Calculated properties

amorphous InGaZnO4 (cooled at 270 K/ps), O atom (neighbours Ga at 1.80 Å (which has 4 O), Ga at 1.88 Å (5 O), In at 2.05 Å (6 O)), defect-free, quenched sample 4, 1 eV broadening, energy scale calibrated to ZnO's measured peak | LAK with a full core hole on r²SCAN geometries (remark: not checked against measurements; a learned potential made the glass) | O K-edge XANES peak height (absolute cross section, peak 1 of 4): 1.13 Mb | peak absorption cross section at the oxygen K edge (2nd peak out of 4): 0.68 Mb | O K-edge NEXAFS cross section at the 3rd of 4 maxima: 0.40 Mb | O K-edge NEXAFS peak height (absolute cross section, 4th of 4 peaks): 0.41 Mb